Crystal	Space group	Functional	V/N [A^3/atom]
Sc₃Cu₃SeS₅	P31m	GGA-PBEsol	18.0
YSiTe₃	P-31m	HSE06+D3	33.7
Cd₂SnGeP₄	I-4	r²SCAN	24.0
Ir₅InGa₄	P4/mmm	r²SCAN	14.4
Na₆AsPS₈	Pm	PET-MAD-S 1.6 (machine-learned potential)	26.3
Li₂MgZrSe₄	P2/m	PET-MAD-S 1.6 (machine-learned potential)	20.6
aluminum sulfide	I4₁md	vdW-DF2	25.3
SrCuGe	P6₃/mmc	r²SCAN	23.3
Ta₃W₄Mo	P4/mmm	r²SCAN	16.5
Cs2PdSe2	Immm	GGA-PBEsol	31.1
Zr₃N₂	Immm	BEEF-vdW	14.8
Cs₄NiO₄	C2/m	HSE	24.1
La₂Cu₃CdSn₄	P-4m2	MS2	21.9
Mn₂Fe₃Al₃	Immm	r²SCAN	11.2
ScSbS	P4/nmm	GGA-PBEsol	21.1
K2VBr6	Fm-3m	PET-OMat-S (machine-learned potential)	32.4
BaPd₂Ga	Pmmn	GGA-PBEsol	22.8
Pd₃Cu	P6₃/mmc	r2SCAN+SOC	14.2
Hf₂Ti₂Se₅Te₃	Pm	rVV10	26.5
Ba4BiI5	Immm	GGA-PBEsol	47.1
TlAgMnSnBr6	R3	r²SCAN	31.2
Hf₅TiRh₈In₂	P2/m	PET-OMAD-S (machine-learned potential)	16.5
Ti5Pt3	Cmmm	MACE-MPA-0 (machine-learned potential)	15.9
TaNbW₂	P4mm	r²SCAN	16.9